Simulation summary

In2IrLa (010) (Cmcm), film 5.1 angstroms in thickness; HSE06 hybrid DFT (remark: doubtful: it includes the strain energy of another functional's geometry); surface formation energy: 0.99 J/m²
V4Pt5Au (P4/mmm), (110) surface, 5.7 Å film; r2SCAN meta-GGA; surface formation energy: 2.46 J/m²
PdNi5 (P-62m), (10-10) surface, 15.1 Å film; DFT-LDA (remark: doubtful: it includes the strain energy of another functional's geometry); surface formation energy: 3.07 J/m²
Cu2O5Y2 (100) (C2/m), film 11.5 angstroms in thickness; DFT-LDA (remark: doubtful: it includes the strain energy of another functional's geometry); surface formation energy: 0.90 J/m²
BiFS (11-20) (P63mc), film 6.0 angstroms in thickness; r2SCAN meta-GGA; surface formation energy: 0.46 J/m²
Al2Ga3N2P3 (100) (I-4m2), film 3.6 angstroms in thickness; vdW-DF3-opt2 (remark: doubtful: it includes the strain energy of another functional's geometry); surface formation energy: 0.81 J/m²
Al2BaS4 (100) (I422), film 11.5 angstroms in thickness; HSE06 hybrid DFT; surface formation energy: 0.22 J/m²
CP2Sc4 (100) (Pbam), film 12.9 angstroms in thickness; DFT (PBEsol); surface formation energy: 1.80 J/m²
F4Ir (010) (Fdd2), film 16.7 angstroms in thickness; PET-OMat-S (machine-learned potential); surface formation energy: 0.60 J/m²
CoCuSn2 (11-20) (P-6m2), film 6.0 angstroms in thickness; PET-OMat-S (machine-learned potential); surface formation energy: 1.02 J/m²
Heusler Fe2GaTi (110), film 8.1 angstroms in thickness; PET-OMat-S (machine-learned potential); surface formation energy: 2.16 J/m²
Ni2Ru5 (11-20) (R-3m), film 6.6 angstroms in thickness; HSE06 hybrid DFT (remark: doubtful: it includes the strain energy of another functional's geometry); surface formation energy: 2.74 J/m²
F6Li2Pb (11-20) (P-31m), film 10.1 angstroms in thickness; PET-MAD-S 1.6 (machine-learned potential); surface formation energy: 0.92 J/m²
AuIr2Mg3Y3 (10-10) (P-62m), film 12.7 angstroms in thickness; MACE-MPA-0 (machine-learned potential); surface formation energy: 1.11 J/m²
PtSi (100) (I4/mcm), film 8.2 angstroms in thickness; MS-PBEl (remark: doubtful: it includes the strain energy of another functional's geometry); surface formation energy: 1.23 J/m²
AgMgSn2Sr (100) (I-4m2), film 11.5 angstroms in thickness; r2SCAN+D3(BJ); surface formation energy: 1.00 J/m²
AgInSe2 (Pna21), (100) surface, 7.3 Å film; HISS (remark: doubtful: it includes the strain energy of another functional's geometry); surface formation energy: 0.34 J/m²
Mo2NbW (100) (Immm), film 11.1 angstroms in thickness; PET-OMAD-S (machine-learned potential); surface formation energy: 3.58 J/m²
AsU (110) (Pm-3m), film 9.8 angstroms in thickness; HSE06 hybrid DFT (remark: doubtful: it includes the strain energy of another functional's geometry); surface formation energy: 0.79 J/m²
F6RaW (11-20) (R-3m), film 3.8 angstroms in thickness; HSE06 hybrid DFT (remark: doubtful: it includes the strain energy of another functional's geometry); surface formation energy: 0.23 J/m²
Fe2PtPd (P4/mmm), (110) surface, 3.8 Å film; DFT (PBEsol); surface formation energy: 2.30 J/m²
O6Os2Sr (10-11) (P-31m), film 3.4 angstroms in thickness; HSE06 hybrid DFT (remark: doubtful: it includes the strain energy of another functional's geometry); surface formation energy: 0.55 J/m²
Cd2Se3Zn (11-20) (P3m1), film 8.4 angstroms in thickness; HSE06 hybrid DFT; surface formation energy: 0.28 J/m²
Pd8AuIn2 (Immm), (001) surface, 12.0 Å film; r2SCAN meta-GGA; surface formation energy: 1.52 J/m²
Pb2SrTe3 (11-20) (P-3m1), film 9.2 angstroms in thickness; HSE06 hybrid DFT; surface formation energy: 0.33 J/m²
Sc2ZrIn (I4/mmm), (100) surface, 10.9 Å film; DFT-LDA (remark: doubtful: it includes the strain energy of another functional's geometry); surface formation energy: 1.59 J/m²
InPt2Y2 (100) (P4/mbm), film 3.8 angstroms in thickness; r2SCAN meta-GGA; surface formation energy: 1.42 J/m²
BiGa2Sn2 (100) (P4/mbm), film 4.3 angstroms in thickness; DFT-LDA (remark: doubtful: it includes the strain energy of another functional's geometry); surface formation energy: 0.50 J/m²
CdHgS2 (100) (Pna21), film 10.8 angstroms in thickness; HSE06 hybrid DFT; surface formation energy: 0.27 J/m²
Fe4Ti3V (110) (P4/mmm), film 4.1 angstroms in thickness; MACE-MPA-0 (machine-learned potential); surface formation energy: 2.24 J/m²
Au2Pt7 (0001) (P-31m), film 13.7 angstroms in thickness; HSE06 hybrid DFT (remark: doubtful: it includes the strain energy of another functional's geometry); surface formation energy: 1.49 J/m²
Ag2Cu3 (001) (I4/mmm), film 8.7 angstroms in thickness; PET-OMAD-S (machine-learned potential); surface formation energy: 1.11 J/m²